r²SCAN gives Na3BP2 (space group P2_1/c) a nearest-neighbour B–P distance of 1.77 Å, a nearest-neighbour Na–B distance of 2.81 Å and a nearest-neighbour Na–P distance of 2.81 Å.
r²SCAN predicts that TlGaSiO4 (space group P6_3) has a nearest-neighbour Si–O distance of 1.62 Å, a nearest-neighbour Ga–O distance of 1.82 Å and a nearest-neighbour Tl–O distance of 2.95 Å.
r²SCAN gives EuAl2O(BO3)2 (space group R32) a nearest-neighbour B–O distance of 1.37 Å, a nearest-neighbour Al–O distance of 1.68 Å and a nearest-neighbour Eu–O distance of 2.54 Å.
r2SCAN+rVV10 predicts that K2MgHf2Te6 (space group C2/m) has a nearest-neighbour Hf–Te distance of 2.89 Å, a nearest-neighbour Mg–Te distance of 2.96 Å and a nearest-neighbour K–Te distance of 3.46 Å.